| compound | symmetry | case | functional | remark | result |
|---|---|---|---|---|---|
| Hf4Cu4Ge2Si2Bi3Sb | Fmm2 | - | r2SCAN+SOC | doubtful: it includes the strain energy of another functional's geometry | excess enthalpy over a mechanical mixture of P-4m2 Hf2Cu2GeSiSb2 and P-4m2 Hf2Cu2GeSiBi2 2.102 meV/atom |
| CaMgP (100) surface | I4/mmm | d_slab = 8.2 Å | r2SCAN meta-GGA | doubtful: the gap is so narrow that the bands may be crossed or inverted | calculated band gap 0.1 eV |
| Zn2Pt16Si9 | P1 | dopants close together | DFT (PBEsol) | - | minimum distance between the two zinc atoms 2.701 angstrom |
| PdAu2 (10-11) surface | R-3m | d_slab = 8.6 Å | r2SCAN meta-GGA | - | mean distance to the closest neighbouring atom 2.757 angstrom; separation of the film's two opposite outermost atomic planes 7.845 angstrom; minimum nearest-neighbour distance 2.696 angstrom |
| Sc3ZnO | Pm-3m | - | MS0 | - | average volume per atom 17 Å3/atom |
| LaScNi2Ga2 | P-3m1 | - | r2SCAN+rVV10 | - | ΔEf -0.6 eV per atom |
| RbFeO6I (11-20) surface | P312 | d_slab = 5.0 Å | DFT (PBEsol) | - | ionization potential (IP) 6.4 eV |
| Nb12MoAl3 | Pmmm | neutral vacant Nb site (site 5 of 5), cell size N_atoms = 32 | r2SCAN meta-GGA | - | average outward breathing displacement of the defect's nearest neighbours 0.008 angstrom; largest displacement of a host atom 0.189 angstrom |
| Ti3Ru (010) surface | Immm | d_slab = 8.9 Å | HSE06 hybrid DFT | doubtful: it includes the strain energy of another functional's geometry | surface energy per unit area 2.3 J/m^2 |
| Fe5Ag3PtNi | Pmm2 | - | r2SCAN meta-GGA | doubtful: it includes the strain energy of another functional's geometry | ΔEf 0.2 eV per atom |
| CuSbS2 (001) surface | C2/c | d_slab = 5.3 Å | DFT-LDA | doubtful: it includes the strain energy of another functional's geometry | surface energy per unit area 0.3 J/m^2 |
| BaAg4As2 (001) surface | P4_2/mnm | d_slab = 6.4 Å | HISS | - | E_vac − EF 4.2 eV |